DFT results

Task: estimate the r2SCANh result for InCu2BSe4 (space group I-4, tetragonal).
Answer: calculated minimum direct band gap 1.66 eV, calculated Eg^SOC 1.59 eV, density 5.75 g/cc and formation energy ΔEcp relative to the most competing phases 28 meV/atom